wurtzite GaN (space group P63mc, No. 186), Mn_Ga-B_Ga complex, charge +1, C1 symmetry, local vibrational mode: the 10th highest of 10, in a phonon gap; r²SCAN; fraction of the mode's kinetic energy on an N atom 1.67 Å from the defect's B (larger fraction of 2 such atoms): 0.44; kinetic energy distribution (KED) fraction for the B atom in the defect: 0.17; fraction of the mode's kinetic energy on an N atom 1.65 Å from the defect's B (larger fraction of 2 such atoms): 0.07; kinetic energy distribution (KED) fraction for the more weakly contributing of 2 N atoms located 1.67 Å from the defect B: 0.05; kinetic energy distribution (KED) fraction for the more weakly contributing of 2 N atoms located 1.65 Å from the defect B: 0.04; kinetic energy fraction of the mode localized on a N atom near the defect: 0.03
diamond-cubic Ge (space group Fd-3m, No. 227), O_i-B_Ge complex, at the measured lattice, charge -1, C1 but nearly Cs symmetry, local vibrational mode: the highest of 5, shared by the defect's O and B; r²SCAN; kinetic energy distribution (KED) fraction for the O atom in the defect: 0.53; kinetic energy distribution (KED) fraction for the B atom in the defect: 0.47; angle of the mode eigenvector to a ⟨111⟩ axis at the defect's oxygen atom: 8 degrees
hexagonal La2O3 (space group P-3m1), Al on La's site next to Ge on La's site, charge -1, C1 but nearly Cs symmetry, local vibrational mode: the 4th highest of 4; r²SCAN; kinetic energy distribution (KED) fraction for the Al atom in the defect: 0.25; fractional contribution to the kinetic energy of the mode from one oxygen atom located 1.83 Å from the defect aluminum: 0.22; fractional contribution to the kinetic energy of the mode from one oxygen atom located 1.81 Å from the defect aluminum: 0.20; fractional contribution to the kinetic energy of the mode from one oxygen atom located 1.79 Å from the defect aluminum: 0.09; fractional contribution to the kinetic energy of the mode from one oxygen atom located 1.77 Å from the defect aluminum: 0.03; inclination to the c axis of the motion of the aluminum atom in the defect: 36 degrees
wurtzite ZnO (space group P63mc, No. 186), Li_i-Ag_Zn complex, charge +1, Cs symmetry, local vibrational mode: the 5th highest of 5, mostly of atoms other than the defect's Li, in a phonon gap; r²SCAN; fraction of the mode's kinetic energy on an O atom 1.84 Å from the defect's Li (larger fraction of 2 such atoms): 0.33; kinetic energy distribution (KED) fraction for the more weakly contributing of 2 O atoms located 1.84 Å from the defect Li: 0.31; fraction of the mode's kinetic energy on a Zn atom 2.44 Å from the defect's Li atom: 0.06; fraction of the mode's kinetic energy on a Zn atom 2.43 Å from the defect's Li atom: 0.06; greater of the fractional contributions to the mode kinetic energy from the 2 Zn neighbours 2.46 Å away from the Li of the defect: 0.06; mode KE fraction on one Zn at 2.46 Å from defect Li (lower of 2 values): 0.05
baddeleyite (ZrO2), Ca_Zr-C_O complex, charge +4, at a 3-fold site of O, C1 symmetry, local vibrational mode: the 4th highest of 4; r²SCAN (remark: may lie within the host's longitudinal optical band); kinetic energy distribution (KED) fraction for the C atom in the defect: 0.68; fraction of the mode's kinetic energy on an O atom 1.29 Å from the defect's C (larger fraction of 2 such atoms): 0.11; kinetic energy distribution (KED) fraction for the more weakly contributing of 2 O atoms located 1.29 Å from the defect C: 0.08; fractional contribution to the kinetic energy of the mode from one oxygen atom located 1.27 Å from the defect carbon: 0.07
C (space group Fd-3m), Mg on C's site next to interstitial C, charge -1, C1 but nearly Cs symmetry, local vibrational mode: the 2nd highest of 2 found about its light atoms, mostly of atoms other than the defect's C; r²SCAN; mode kinetic energy fraction on the larger contributor of 2 nearby C atoms: 0.49; fraction of the mode's kinetic energy on a nearby C atom (smaller contribution of 2 such atoms): 0.18; squared amplitude of the mode's normalized mass-weighted eigenvector on one C atom 1.50 Å from the defect's C: 0.17; squared amplitude of the mode's normalized mass-weighted eigenvector on one C atom 1.61 Å from the defect's C: 0.13
ZnTe (space group F-43m), N on Te's site next to a vacancy of Te, charge +1, Cs symmetry, local vibrational mode: the highest of 6 found about its light atoms, mainly a stretch of Zn-N; r²SCAN (remark: the structure may be metastable in r2SCAN; further local modes may be missing); kinetic energy distribution (KED) fraction for the N atom in the defect: 0.91; fraction of the mode's kinetic energy on a Zn atom 1.93 Å from the defect's N atom: 0.07; angle of the mode eigenvector to a ⟨100⟩ axis at the defect's nitrogen atom: 26 degrees
c-In2O3, Si_In-F_O complex, charge +2, C1 symmetry, local vibrational mode: the 5th highest of 5, in a phonon gap; r²SCAN (remark: may lie within the host's longitudinal optical band); kinetic energy distribution (KED) fraction for the F atom in the defect: 0.22; fractional contribution to the kinetic energy of the mode from one oxygen atom located 1.69 Å from the defect silicon: 0.16; fraction of the mode's kinetic energy on an O atom 1.70 Å from the defect's Si (larger fraction of 2 such atoms): 0.12; kinetic energy distribution (KED) fraction for the Si atom in the defect: 0.06; fractional contribution to the kinetic energy of the mode from one oxygen atom located 1.67 Å from the defect silicon: 0.04; fractional contribution to the kinetic energy of the mode from one indium atom located 2.21 Å from the defect fluorine: 0.03
2H-WSe2 (space group P63/mmc, No. 194), Vac_Se-N_Se complex, 2H polytype, at the measured lattice, charge 0, C1 but nearly C3v symmetry, local vibrational mode: the 3rd highest of 3; r²SCAN; kinetic energy distribution (KED) fraction for the N atom in the defect: 0.83; greater of the fractional contributions to the mode kinetic energy from the 2 W neighbours 1.95 Å away from the N of the defect: 0.06; mode KE fraction on one W at 1.95 Å from defect N (lower of 2 values): 0.06; fraction of the mode's kinetic energy on a W atom 1.94 Å from the defect's N atom: 0.04; inclination to the c axis of the motion of the nitrogen atom in the defect: 4 degrees
2H-MoS2 (space group P63/mmc), O on S's site next to Se on S's site, 2H polytype, at the measured lattice, charge 0, C1 symmetry, local vibrational mode: the 2nd highest of 4; r²SCAN (remark: may lie within the host's longitudinal optical band); kinetic energy distribution (KED) fraction for the O atom in the defect: 0.87; greater of the fractional contributions to the mode kinetic energy from the 2 Mo neighbours 2.06 Å away from the O of the defect: 0.04; mode KE fraction on one Mo at 2.06 Å from defect O (lower of 2 values): 0.04; fraction of the mode's kinetic energy on a Mo atom 2.07 Å from the defect's O atom: 0.02; inclination to the c axis of the motion of the oxygen atom in the defect: 90 degrees
bixbyite Y2O3, O_i-Si_Y complex, charge -1, C1 symmetry, local vibrational mode: the highest of 5 found about its light atoms, mainly a stretch of Si-O; r²SCAN; kinetic energy distribution (KED) fraction for the O atom in the defect: 0.68; kinetic energy distribution (KED) fraction for the Si atom in the defect: 0.27; angle of the mode eigenvector to a ⟨111⟩ axis at the defect's oxygen atom: 7 degrees
zinc-blende InP (space group F-43m, No. 216), H_i-B_In complex, charge +1, C3v symmetry, local vibrational mode: the 7th highest of 10, mostly of atoms other than the defect's H and B, 2-fold degenerate, in a phonon gap; r²SCAN; maximum kinetic energy distribution (KED) fraction among the 3 phosphorus atoms 1.97 Å from the defect's boron: 0.31; mode KE fraction on one P at 1.97 Å from defect B (2nd highest of 3 values): 0.29; squared amplitude of the normalised mass-weighted eigenvector on a P atom 1.97 Å from the defect B, 3rd largest of 3 such values: 0.26
HfZrO4 (space group Pc), N on O's site next to Si on Hf's site, polar orthorhombic phase, Hf and Zr in alternate (001) planes, charge -1, at a 4-fold site of O, C1 symmetry, local vibrational mode: the 2nd highest of 3; r²SCAN; kinetic energy distribution (KED) fraction for the Si atom in the defect: 0.38; fractional contribution to the kinetic energy of the mode from one oxygen atom located 1.65 Å from the defect silicon: 0.30; fractional contribution to the kinetic energy of the mode from one oxygen atom located 1.64 Å from the defect silicon: 0.23; kinetic energy distribution (KED) fraction for the N atom in the defect: 0.04
zinc-blende Si0.5Ge0.5, O_i-B_Ge complex, an ordered alloy, charge -1, Cs symmetry, local vibrational mode: the 11th highest of 11, in a phonon gap; r²SCAN; fraction of the mode's kinetic energy on a Si atom 2.11 Å from the defect's B atom: 0.04
zinc-blende GaAs (space group F-43m, No. 216), Si_As-Ga_As complex, charge -1, Cs symmetry, local vibrational mode: the 2nd highest of 3; r²SCAN (remark: the structure may be metastable in r2SCAN); kinetic energy distribution (KED) fraction for the Si atom in the defect: 0.79; greater of the fractional contributions to the mode kinetic energy from the 2 Ga neighbours 2.38 Å away from the Si of the defect: 0.07; mode KE fraction on one Ga at 2.38 Å from defect Si (lower of 2 values): 0.07; fraction of the mode's kinetic energy on a Ga atom 2.41 Å from the defect's Si atom: 0.04; fraction of the mode's kinetic energy on a Ga atom 2.43 Å from the defect's Si atom: 0.02; angle of the mode eigenvector to a ⟨100⟩ axis at the defect's silicon atom: 6 degrees
α-quartz GeO2 (space group P3121), Si on Ge's site next to Si on Ge's site, charge 0, C1 symmetry, local vibrational mode: the 3rd highest of 16; r²SCAN (remark: may lie within the host's longitudinal optical band); KE(O)/KE(mode) for O at 1.63 Å from defect Si (maximum over 3 such atoms): 0.22; fraction of the mode's kinetic energy on an O atom 1.62 Å from the defect's Si (larger fraction of 2 such atoms): 0.15; fraction of the mode's kinetic energy on the other of the two defect Si atoms: 0.13; fraction of the mode's kinetic energy on an O atom 1.63 Å from the defect's Si (2nd largest fraction among 3 such atoms): 0.12; KE(Si)/KE(mode) for one of the defect's two Si atoms: 0.09; kinetic energy distribution (KED) fraction for the more weakly contributing of 2 O atoms located 1.62 Å from the defect Si: 0.06